Computed values

Within r²SCAN, BaSrCd2Sb2Br2 [P2/m] (remark: doubtful: it includes the strain energy of another functional's geometry) is found to have an energy of formation of -1.36 eV per atom. BaSr2Ag3O6 [C2/m] was studied in vdW-DF, where its energy of formation equals -1.80 eV per atom. Pb substituting for In (site 2 of 4) in In7P5As2 [I-4m2] (1 in 14) was studied in r²SCAN (remark: doubtful), where its substitution energy equals 1.44 eV. Within PET-OMat-S (machine-learned potential), TiCu2Ag6 [Immm] is found to have a transverse speed of sound in a polycrystal of 1.587 km/s and an elastic Debye temperature of 210.0 K.